NH<sub>2</sub>-terminated GaN(0001) with NH<sub>3</sub> replacing NH<sub>2</sub> on one in four of the top Ga atoms, surface Ga atom (bonded to 4 N; 1.9 Å below the surface's top heavy atom; one of 12 alike)
functional: r2SCAN+rVV10
remark: the slab has an unscreened polarization field
minimum Ga–N bond length: 1.92 Å
longest Ga-N bond distance: 1.95 Å